Q: What does PBE+D3(BJ) give for a 2D sheet of CdI2-type hafnium disulfide (2 layers)?
A: The cleaving energy is 0.41 J/m2.